GGA-PBEsol gives M'-YTaO4 in P2/c a mean separation ⟨d⟩ between yttrium and its 8 closest neighbors of 2.354 angstrom.
GGA-PBEsol gives O8ScTa2Y in P2 a mean separation ⟨d⟩ between yttrium and its 8 closest neighbors of 2.429 angstrom and a mean separation ⟨d⟩ between scandium and its 8 closest neighbors of 2.373 angstrom.